DFT results

HSE06 run on tetragonal ordered Hf0.2Ti0.8C (110) (space group I4/mmm), 8.7 Å thick finished: vacuum work function = 4.41 eV
PBEsol run on monoclinic AuAg4In (100) (space group C2/m), 13.0 Å thick finished: vacuum work function = 4.31 eV
r2SCAN run on orthorhombic Sn5Si7 (space group Pmm2) finished: cell length a = 4.158 Å, b-axis lattice constant = 4.160 Å, cell length c = 17.89 Å
r2SCAN run on trigonal HfTiP (space group P31m), Mn(Hf) center, on 1 of 9 sublattice sites finished: cell length a = 6.760 Å, cell length c = 3.614 Å, ⟨d⟩ from the doped site to its 11 NNs = 2.848 Å, change in average atomic volume = -0.553 %
r2SCAN run on tetragonal Sc3BC3 (space group P4/mmm) finished: cell length a = 3.338 Å, cell length c = 7.743 Å, ρ_calc = 3.498 g/cc, mean nearest-neighbor separation = 1.891 Å, minimum atomic pair distance r_min = 1.453 Å
PBEsol run on GdSeO3Cl (space group Pnma), (010) surface, 3.5 Å film finished: net magnetic moment μ = 1.17 μB per atom
r2SCAN run on orthorhombic BaIn2S2Se2 (space group Cccm), N(S) center, on 1 of 8 sublattice sites finished: energy of substitution = 3.90 eV
MS1 run on monoclinic WMoS2Se2 (space group P2/m), sheet, layer number N = 1 (remark: doubtful) finished: electron affinity (EA) = 4.24 eV
HSE06 run on monoclinic SrZnC2N4 (space group P21/m), C(Zn)^× center, relative to the pure elements, supercell of 32 atoms (remark: doubtful: it includes the strain energy of another functional's geometry) finished: ΔEf = 3.44 eV
TM run on hexagonal Ti4N2PSb (space group P-6m2) finished: density of states N(E) averaged over approximately EF ± 0.4 eV = 0.544 states/eV per atom
HISS+SOC run on tetragonal CaAg3In (space group I4mm) finished: density of states N(E) averaged over approximately EF ± 0.2 eV = 0.339 states/eV per atom
mTASK run on MgZnCdS2Se (space group Cc) finished: energy at which optical absorption first reaches 10 per micrometre = 4.946 eV, reflectance R at λ = 589 nm = 12.11 %, refractive index at 589 nm = 2.067, extinction coefficient at 589 nm = 0.000, refractive index at 193 nm = 2.485, extinction coefficient at 193 nm = 0.966
HSE06 run on trigonal Cd3SSe2 (space group P3m1), In(Cd) center (site 3 of 6), on 1 of 18 sublattice sites (remark: doubtful: it includes the strain energy of another functional's geometry) finished: energy of substitution = 1.03 eV
MS2 run on monoclinic K2BaBiH (space group P2/m), Cs(Ba) center, on 1 of 6 sublattice sites (remark: doubtful: it includes the strain energy of another functional's geometry) finished: energy of substitution = 1.12 eV
GW (G0W0@r2SCAN) run on rhombohedral MgTe (space group R-3m), sheet, layer number N = 1 finished: calculated VBM–CBM gap = 4.98 eV; vs experiment: bulk MgTe (phase not stated): band gap 3.49 eV
PBEsol run on tetragonal Sr2Rh3CuGa4 (space group P-4m2) finished: density of states N(E) averaged over approximately EF ± 0.4 eV = 0.513 states/eV per atom
optB86b-vdW run on wurtz-stannite Ag2CdSiS4, Tl(Cd) center, on 1 of 4 sublattice sites finished: net spin magnetic moment per cell = 0.924 Bohr magnetons, maximum local spin moment = 0.156 Bohr magnetons
r2SCAN run on CrB-type ScSi (100), 9.9 Å thick finished: vacuum work function = 3.99 eV
HSE06 run on In3Ga5P2As6 (space group P1), Zn substituting for In (site 3 of 3), 1 in 6 finished: calculated largest spacing between adjacent energy levels near the Fermi level = 0.759 eV, calculated energy gap between occupied and unoccupied states = 0.000 eV
r2SCAN+D3(BJ)-ATM run on orthorhombic TiNb2Si6 (space group C222), As(Si) center (next to 4 Nb, 9 Si and 1 Ti), on 1 of 24 sublattice sites (remark: doubtful: it includes the strain energy of another functional's geometry) finished: energy of substitution = 0.15 eV
LDA run on orthorhombic SrAuIn (space group Pnma) (remark: doubtful: it includes the strain energy of another functional's geometry) finished: enthalpy of formation = -0.70 eV atom⁻¹
PBEsol run on rhombohedral Mg2InCr3S8 (space group R-3m), Cl(S) center (next to 3 Cr and 1 Mg), on 1 of 16 sublattice sites (remark: not the ground state) finished: energy of substitution = 0.20 eV
r2SCAN run on orthorhombic Sr2PtCu3Ge4 (space group C222), Bi(Ge) center (site 3 of 3), on 1 of 12 sublattice sites (remark: doubtful) finished: energy of substitution = 0.27 eV
LDA run on Co2Ge, (100) film, approximately 7 Å thick, with Pt on the outermost Co sites finished: density of states N(E) averaged over approximately EF ± 0.2 eV = 1.186 states/eV per atom, spin polarization ratio near the Fermi energy = -53.95 %, maximum local spin moment = 1.262 Bohr magnetons
r2SCAN run on orthorhombic Sn3Si4Ge7 (space group Imm2), V(Sn)^× center (site 3 of 3), 28-site supercell finished: mean outward relaxation of the nearest neighbours around the defect = -0.183 Å, largest displacement of a host atom = 0.330 Å
r2SCAN run on tetragonal Sc6Ru4CuAu (space group I4/mmm) finished: density of states N(E) averaged over approximately EF ± 0.4 eV = 0.463 states/eV per atom, mixing energy relative to Sc3Ru2Au and Sc3Ru2Cu in the P4/mmm structure = -3.471 meV/atom
PBEsol run on Sr3Al2Ge2, (010) film, approximately 7 Å thick, with Ga on the outermost Al sites finished: calculated VBM–CBM gap = 0.00 eV
MS-PBEl run on LaY5Sb3As3 (space group Cm) finished: calculated VBM–CBM gap = 0.00 eV
HSEsol+SOC run on orthorhombic WPt3 (001) (space group Pmmn), 9.7 Å thick finished: vacuum work function = 5.42 eV
r2SCAN run on K2CuVSe4 (space group Fddd), (100) surface, 6.9 Å film (remark: doubtful: the run may have ended in a false, metastable or unconverged electronic or spin state) finished: maximum local spin moment = 2.123 Bohr magnetons
HSE06 run on rhombohedral Ca2Pd3Ga (space group R-3m), Ga(Pd)^× center, 24-site supercell finished: density of states N(E) averaged over approximately EF ± 0.4 eV = 0.325 states/eV per atom
PET-OMAD-S (machine-learned potential) run on monoclinic Cd5HgS5Se (space group Pm) finished: polycrystalline transverse sound velocity = 1.707 km/s, Debye temperature ΘD from the average sound velocity = 195.1 K